First-principles data

compound	space group	system	method	result
ordered Ga₀.₇₅Al₀.₂₅P	P4̄3m	Rh_Al center, atomically ordered alloy	r2SCAN	rhodium Bader net charge at a total defect charge of +2 0.02 e; rhodium Bader net charge at a total defect charge of +1 0.03 e
ferroelectric LiNbO3	R3c	Rh on Nb's site	r2SCAN	rhodium Bader net charge at a total defect charge of +2 2.06 e; rhodium Bader net charge at a total defect charge of +1 2.03 e; rhodium Bader net charge at a total defect charge of 0 1.90 e; rhodium Bader net charge at a total defect charge of -1 1.72 e; rhodium Bader net charge at a total defect charge of -2 1.50 e; rhodium Bader net charge at a total defect charge of -3 1.34 e
ordered Mg₀.₅Zn₀.₅O	Pmc2₁	Rh_Mg center, atomically ordered alloy	r2SCAN	rhodium Bader net charge at a total defect charge of +3 1.69 e; rhodium Bader net charge at a total defect charge of +2 1.49 e; rhodium Bader net charge at a total defect charge of 0 0.97 e